Computed values

[HSE06] Al2O3 on In0.5Ga0.5As(110), Ga atom (bonded to 1 F at 1.92 Å and 3 As at 2.43 to 2.57 Å; bonded to the added F; 1.4 Å into the In0.5Ga0.5As from the interface) at an As dangling bond (backed by two Ga and one In) with added F (charge -2; 1.7 Å into the In0.5Ga0.5As from the interface) in a stack (remark: one small model of the interface; the alloy is an ordered stand-in; the passivant doesn't stay bonded at the defect; the defect has rebonded away from its first site): intrinsic-atomic-orbital (IAO) charge of Ga (ground state) = 0.39 e
[HSE06] Al₂O₃-on-GaN heterostructure with (0001) substrate orientation, Ga atom (bonded to 1 O at 1.89 Å and 3 N at 1.94 to 1.96 Å; 2.6 Å from the defect's centre; 0.9 Å into the GaN from the interface at the Ga face (0001) of GaN) at interstitial H (charge -1; 2.7 Å into the GaN from the interface at the Ga face (0001) of GaN) in a stack (remark: one small model of the interface; the glass has partly ordered): intrinsic-atomic-orbital (IAO) charge of Ga (ground state) = 0.94 e